DFT results

| crystal | space group | system | method | net Bader charge on Al in the ground state [e] | shift in the QTAIM atomic charge of Al from its value in the defect-free crystal [e] |
|---|---|---|---|---|---|
| alpha-Al2O3 | R-3c | Ga on Al's site next to N on O's site, charge -1, atom: Al with 1 N at 1.82 Å and 5 O at 1.87 to 2.02 Å, 1.8 Å from the defect | DFT (r2SCAN) | 2.50 | -0.02 |